First-principles data

At the linear response in r2SCAN level, CN3Ti8 (Cmmm) (spin-orbit: if heavy) shows an electron-phonon interaction constant λ of 0.31.
According to linear response in r2SCAN, Sc4ZnAl3 (Im-3m) (spin-orbit: if heavy) has an electron-phonon interaction constant λ of 0.17.
At the linear response in r2SCAN level, NOTi3 (R3c) shows an electron-phonon interaction constant λ of 0.67.
According to linear response in r2SCAN, Y4CdIn3 (P4/mmm) has an electron-phonon interaction constant λ of 0.24.
According to linear response in r2SCAN, B6Mo5 (Cmmm) has an electron-phonon interaction constant λ of 0.73.
According to linear response in r2SCAN, Nb2NiSi2 (Immm) has an electron-phonon interaction constant λ of 0.17.
According to linear response in r2SCAN, Ho2Rh3Sn5 (Cmc21) has an electron-phonon interaction constant λ of 0.38.
At the linear response in r2SCAN level, N4ScZr4 (C2/m) shows an electron-phonon interaction constant λ of 0.62.